Computed values

## unmodified gold (111), ordered monolayer of the phosphonic acid C10H6F17O3P (R-PO(OH)2 → RPO3* + H2, R = 1H,1H,2H,2H-perfluorodecyl)
r2SCAN+rVV10 on rev-vdW-DF2 geometries results
remark: this kind of calculation missed its lab check; without the herringbone reconstruction
packing density with the lowest energy per molecule (out of 2.29, 2.75 and 3.43): 2.75 molecules/nm²

## BPSG (Si28B6P4O75 model, Si:B:P = 14:3:2), reaction B-O + CH3OH → B-OCH3 + H-O of one molecule with one B-O bond, for one 1.37 Å B–O bond chosen for a low-energy transition state, attacked B bonded to 3 O, leaving O bonded to 1 B and 1 Si with a bond angle of 125°
r2SCAN+rVV10 results
remark: not checked against measurements; the glass is a bond-switching model
energy of the molecule beside the bond before it reacts (relative to the free gas and the empty glass): -0.68 eV